Q: What does r2SCAN+rVV10 give for a neutral Sn atom on Ga's site in GaN(11-20) clean surface (1.14 nm² slab cell)?
A: The top-layer Sn Bader charge is 1.53 e, the Bader charge of Sn in the second atomic layer is 2.02 e, the net Bader charge on the Sn atom in the third atomic layer is 2.02 e, the net atomic charge of Sn from Bader analysis, fourth atomic layer is 2.04 e and the Bader charge of the Sn atom in the fifth atomic layer is 2.00 e.

Q: What does r2SCAN+rVV10 give for a top Sn atom (originally bonded to 6 F) carrying 4 C2H5 (the surface has 4 F fewer) on (001) facet of SnF4 (lateral cell area of 1.65 nm²) (remark: a ligand is more a radical than an anion; a state is an ion pair, not a neutral adsorbed molecule; a state may be metastable; its electronic state is in doubt)?
A: The Sn Bader charge is 1.51 e, the total net charge on the ligands (Bader) is -0.52 e, the Δz of the Sn atom (positive outward) is 3.60 Å and the number of remaining Sn–surface bonds is 0.

Task: estimate the r2SCAN+rVV10 result for Sn on the Bi site in rhombohedral Bi2Se3.
Answer: Bader charge of the Sn atom in charge state +1 1.33 e and Bader charge of the Sn atom in charge state -1 0.90 e